{"formula": "V4Si2C", "sg": "Pbam", "case": "(110) surface", "xc": "DFT (r2SCAN)", "surface energy σ [J/m^2]": 2.7}
{"formula": "Sc5SbSe4", "sg": "Immm", "case": "(011) surface", "xc": "DFT (r2SCAN)", "surface energy σ [J/m^2]": 0.7}